First-principles data

LaSc2S4I in P4/mmm, on the lattice of LaSc2S4Br by PBEsol -> incompressibility 63 GPa
orthorhombic Ga2Al2SbPAs2 in Ama2 by PET-OMat-S (machine-learned potential) -> incompressibility 61 GPa
hexagonal Ta2HfN3 in P-6 by MACE-MPA-0 (machine-learned potential) -> incompressibility 260 GPa
K2PdO2 in Immm by PBEsol -> incompressibility 57 GPa